First-principles data

- L12 trinickel aluminide: r2SCAN net magnetic moment μ 0.22 Bohr magnetons per atom [lab value: saturation moment per atom = 0.0563 μB (magnetization measurement)]
- FeCuCdAl (P4mm, tetragonal), at 8 GPa: PBE net magnetic moment μ 0.53 Bohr magnetons per atom
- CaMn2Se3 (P-3m1, trigonal): PBEsol (remark: not the ground state) net magnetic moment μ 1.61 Bohr magnetons per atom
- Ca3Gd2In2Sb6 (Pbam): PBE+U net magnetic moment μ 0.00 Bohr magnetons per atom
- Fe3Ag (Pm-3m): PBEsol net magnetic moment μ 1.88 Bohr magnetons per atom
- MnVN2Br2 (P-6m2), +0.75% biaxial strain in the (0001) plane: rev-vdW-DF2 net magnetic moment μ 0.89 Bohr magnetons per atom
- WVO4 (Cmmm), spins alternating (001) planes: vdW-DF2 net magnetic moment μ 0.00 Bohr magnetons per atom
- Mg2Mn3AlSe8 (R-3m, rhombohedral): revPBE net magnetic moment μ 0.85 Bohr magnetons per atom
- CuO2 (Fd-3m): PBE net magnetic moment μ 0.33 Bohr magnetons per atom
- GdZnPO (R-3m, rhombohedral), +1% uniaxial strain along [1-100]: PBE net magnetic moment μ 1.75 Bohr magnetons per atom
- WCrO4 (P-421m): PBEsol net magnetic moment μ 0.00 Bohr magnetons per atom
- TiV2NbO8 (Cmm2, orthorhombic), +3.38% shear strain between [001] and [100]: PBEsol net magnetic moment μ 0.25 Bohr magnetons per atom
- Bh CoPt, on the lattice of CoAg: PBEsol net magnetic moment μ 1.10 Bohr magnetons per atom [lab value: unstrained CoPt (L1_0, P4/mmm): saturation moment per atom = 0.95 μB (sample only partially ordered, neutron diffraction)]
- CeCu2Ge2 (I4/mmm): SCAN net magnetic moment μ 0.13 Bohr magnetons per atom
- Y2CoTiO6 (P4/mmm): PBE net magnetic moment μ 0.06 Bohr magnetons per atom
- MnGaSe2Cl (P2/m, monoclinic): PBE (remark: not the ground state) net magnetic moment μ 0.97 Bohr magnetons per atom
- TiBiSc2O6 (R3, rhombohedral): r2SCAN net magnetic moment μ 0.10 Bohr magnetons per atom
- AgFeMnO4 (Pnma, orthorhombic): PBE+U net magnetic moment μ 1.14 Bohr magnetons per atom
- Eu2Sc2Pt7Si2 (Pbam, orthorhombic): PBE+U net magnetic moment μ 1.09 Bohr magnetons per atom
- Fe2PtNi (Pmmm, orthorhombic): LDA (VWN) net magnetic moment μ 1.58 Bohr magnetons per atom
- Bi2FeAlO6 (R3, rhombohedral), +4.5% shear strain between [1-100] and [0001]: HSE06 net magnetic moment μ 0.50 Bohr magnetons per atom
- fcc nickel: LDA net magnetic moment μ 0.58 Bohr magnetons per atom [lab value: saturation moment per atom = 0.61 μB (fcc, 0 K)]
- TlFeHfF7 (Cmcm, orthorhombic): r2SCAN net magnetic moment μ 0.40 Bohr magnetons per atom
- V3O4 (Fd-3m, cubic), +2.4% biaxial strain in the (001) plane: LDA net magnetic moment μ 0.53 Bohr magnetons per atom